Simulation summary

formula; space group; case; theory; remark; result; experiment
Sn₂YO₃Cl; #129; -; r²SCAN+rVV10; -; "density 5.72 g/cc; formation energy with respect to competing phases 37 meV/atom; energy of cohesion 5.33 eV atom⁻¹"; -
Sc3Ag2Zn2; I4mm; -; r2SCAN; -; computed VBM–CBM gap 0.00 eV; -
AgSbS2; Pnma; Pd on Ag's site; the study of a defect (r²SCAN+rVV10, against HSE06's band edges); -; defect formation enthalpy at mid-gap E_F under the growth conditions most favourable to the defect 0.76 eV; -
InPt; #12; (010)-oriented surface; r2SCAN; -; WF 4.59 eV; -
TiTa4Mo3Te; P4/nmm; -; rev-vdW-DF2; -; enthalpy of formation -0.24 eV atom⁻¹; -
NdP₂; #14; (101)-oriented surface; r2SCAN; 4f levels left out; ionization energy 4.34 eV; -
InZn₂AgS₄; #31; -; HSE06; -; computed VBM–CBM gap 2.27 eV; Ag0.5In0.5ZnS2 (alloy): optical gap = 1.95 eV (solid solution of ZnS and AgInS2)
ZnNi₂Co; #123; -; r2SCAN; -; net magnetization 0.70 Bohr magnetons per atom; -
Cu₂SrSiS₄; #121; -; HSE06+D3; -; enthalpy of formation -1.08 eV atom⁻¹; -
Os₄PoTe₇; #146; -; r²SCAN+rVV10; -; "density 11.51 g/cc; formation energy with respect to competing phases 46 meV/atom; energy of cohesion 4.56 eV atom⁻¹"; -
Ac2FeAlO6; Fm-3m; -; r²SCAN+U; -; computed VBM–CBM gap 2.57 eV; -
ZnLaPO; #129; -; r²SCAN+rVV10; -; computed VBM–CBM gap 0.88 eV; band gap = 1.5 eV (approximate)